First-principles data

AlB<sub>2</sub> [P6/mmm], Cr incorporated on the Al sublattice, x_Cr = 12.5% by r²SCAN (remark: doubtful) -> net magnetic moment of the simulation cell (spin only) 1.956 Bohr magnetons, maximum local spin moment 2.047 Bohr magnetons
SrCa<sub>2</sub>Zn<sub>2</sub> [P4/mbm], Cd incorporated on the Ca sublattice, x_Cd = 25% by PBEsol -> average DOS within approximately ±0.4 eV of the Fermi level 0.719 states/eV per atom
ScZr<sub>2</sub>Zn<sub>5</sub> [I4/mmm] by PET-MAD-S 1.6 (machine-learned potential) -> lowest optical phonon frequency at Γ (imaginary shown as negative) 78.58 cm-1
Sc<sub>2</sub>In<sub>3</sub> [P4/m], (110) face, t<sub>film</sub> = 10.0 Å by r²SCAN+SOC (remark: doubtful: it includes the strain energy of another functional's geometry) -> surface formation energy 1.32 J/m2
Pt<sub>2</sub>Ni<sub>2</sub>Cu<sub>5</sub>Al [C2], (100) face, t<sub>film</sub> = 8.4 Å by PBEsol -> surface formation energy 1.74 J/m2
ZrF<sub>4</sub> [P2<sub>1</sub>/c], (001) face, t<sub>film</sub> = 3.8 Å by PBEsol -> IP 10.31 eV
Ba<sub>2</sub>VO<sub>4</sub> [I4/mmm], (001) face, t<sub>film</sub> = 6.6 Å by HSE06 -> total magnetic moment per atom 0.14 μ_B/atom
Ti<sub>4</sub>Co<sub>3</sub> [R-3], neutral Ti monovacancy (next to 6 Co and 2 Ti), 28-atom host supercell by vdW-DF2 -> average DOS within approximately ±0.4 eV of the Fermi level 1.196 states/eV per atom, net magnetic moment of the simulation cell (spin only) 0.003 Bohr magnetons, maximum local spin moment 0.001 Bohr magnetons
Sr<sub>2</sub>CaYMg<sub>8</sub>Pt<sub>4</sub> [Cm] by HSE06 -> average DOS within approximately ±0.4 eV of the Fermi level 0.458 states/eV per atom, ΔE<sub>mix</sub> vs. Amm2 SrCaMg<sub>4</sub>Pt<sub>2</sub> and Amm2 SrYMg<sub>4</sub>Pt<sub>2</sub> 1.373 meV/atom
EuRh<sub>2</sub>Ge<sub>2</sub> [I4/mmm], (100) face, t<sub>film</sub> = 4.1 Å by PBEsol (remark: doubtful) -> average DOS within approximately ±0.2 eV of the Fermi level 1.260 states/eV per atom
NbMo<sub>2</sub>N<sub>3</sub> [P6<sub>3</sub>22] by r²SCAN (remark: doubtful) -> ΔE<sub>mix</sub> vs. P63/mmc MoN and P63/mmc NbN -11.53 meV/atom
MnSn [P6/mmm] by PBEsol -> calculated bandgap energy 0.00 eV